{"compound": "Pb2YNbO6", "space_group": "C2/m, monoclinic", "system": "+2.4% equibiaxial strain in (001)", "method": "r2SCAN meta-GGA", "energy relative to the unstrained cell [meV/atom]": 9.841, "mean in-plane stress, positive in tension [GPa]": 4.572}